First-principles data

Within r2SCAN, orthorhombic BaCl2 (space group Pnma) is found to have a formation enthalpy of -2.95 eV atom⁻¹. In experiments on it, the formation enthalpy is -855 kJ/mol, or -2.954 eV/atom (298 K). Within PBE, CeB2 (space group P6/mmm) is found to have a formation enthalpy of -0.49 eV atom⁻¹. Within PBE, LuTaOs$_{2}$Si (space group P4/mbm) is found to have a formation enthalpy of -0.32 eV atom⁻¹. Within r2SCAN+rVV10, K2BaSrAs2 (space group Pmn21) is found to have a formation enthalpy of -1.00 eV atom⁻¹. Ac$_{3}$Cu$_{3}$As$_{4}$ (space group C2/m) was studied in r2SCAN+rVV10, where its formation enthalpy equals -1.03 eV atom⁻¹. Fe$_{2}$O$_{3}$ (space group C2/m) was studied in r2SCANh, where its formation enthalpy equals -1.79 eV atom⁻¹. In experiments on Fe2O3 (haematite, R-3c), the formation enthalpy is -824.2 kJ/mol (298.15 K). Within r2SCAN+rVV10, CrB$_{2}$O$_{3}$F$_{2}$ (space group C2/m) is found to have a formation enthalpy of -2.61 eV atom⁻¹. Within PBE, RbZnSb (space group P-6m2) is found to have a formation enthalpy of -0.39 eV atom⁻¹. Within r2SCAN, ThOsAl$_{2}$P (space group I4mm) is found to have a formation enthalpy of -0.82 eV atom⁻¹. Sr2GeTcO6 (space group P2/c) was studied in r2SCAN, where its formation enthalpy equals -2.42 eV atom⁻¹. NaHoS$_{2}$ (space group R-3m) was studied in r2SCAN, where its formation enthalpy equals -2.16 eV atom⁻¹. USc$_{2}$RhC$_{4}$ (space group Immm) was studied in r2SCAN, where its formation enthalpy equals -0.44 eV atom⁻¹. HfIrPt (space group P63/mmc) was studied in PBE, where its formation enthalpy equals -0.86 eV atom⁻¹. Within PBE, Zr$_{3}$O (space group Im-3) is found to have a formation enthalpy of -1.17 eV atom⁻¹. Li$_{3}$MgNbO$_{5}$ (space group P-1) was studied in r2SCAN+U, where its formation enthalpy equals -2.74 eV atom⁻¹. Sr2MnGe2O7 (space group P-421m) was studied in r2SCAN, where its formation enthalpy equals -2.42 eV atom⁻¹. BaF$_{2}$ (space group P2$_{1}$/m) was studied in PBE, where its formation enthalpy equals -3.82 eV atom⁻¹. Measurements on BaF2 (Fm-3m) find a formation enthalpy of -1207.1 kJ/mol, or -4.1703 eV/atom (298 K). Within r2SCAN, CaC$_{2}$ (space group I4/mmm) is found to have a formation enthalpy of -0.14 eV atom⁻¹. Measurements on it find a formation enthalpy of -62.7 kJ/mol, or -0.217 eV/atom (298 K). Within r2SCAN+D3, BaZn$_{2}$BiAs (space group Pnma) is found to have a formation enthalpy of -0.66 eV atom⁻¹. Within r2SCAN, Na$_{4}$Al$_{3}$Si$_{3}$O$_{12}$(O$_{2}$) (space group C2) is found to have a formation enthalpy of -2.70 eV atom⁻¹. CaNiAl$_{3}$Si (space group Cmcm) was studied in PBE, where its formation enthalpy equals -0.40 eV atom⁻¹. Na2MnP (space group Cmcm) was studied in r2SCAN, where its formation enthalpy equals -0.34 eV atom⁻¹. Ni$_{2}$O$_{3}$ (space group R-3c) was studied in r2SCAN, where its formation enthalpy equals -1.07 eV atom⁻¹. Experimentally, Ni2O3 (phase not stated) has a formation enthalpy of -489.5 kJ/mol. BaAl$_{2}$Se$_{4}$ (space group I422) was studied in HSEsol, where its formation enthalpy equals -1.49 eV atom⁻¹. Within r2SCAN, Y$_{3}$C$_{2}$ (space group P-3m1) is found to have a formation enthalpy of -0.42 eV atom⁻¹. CaNiF$_{6}$ (space group R-3m) was studied in r2SCAN, where its formation enthalpy equals -2.67 eV atom⁻¹. Within PBE, Ni$_{2}$Be$_{5}$N$_{2}$ (space group Immm) is found to have a formation enthalpy of -0.49 eV atom⁻¹. Within HSE06, NaLu$_{2}$HF$_{6}$ (space group I-4) is found to have a formation enthalpy of -3.42 eV atom⁻¹. Within PBE, La$_{2}$Lu$_{2}$Hf$_{3}$O$_{12}$ (space group P-1) is found to have a formation enthalpy of -3.47 eV atom⁻¹. BaReO$_{3}$Cl$_{3}$ (space group Pc) was studied in r2SCAN+rVV10, where its formation enthalpy equals -2.01 eV atom⁻¹. Within r2SCAN+U, Ca$_{2}$NiF$_{7}$ (space group C2/m) is found to have a formation enthalpy of -3.21 eV atom⁻¹. Within PBE, Sc4NiAs (space group I422) is found to have a formation enthalpy of -0.59 eV atom⁻¹.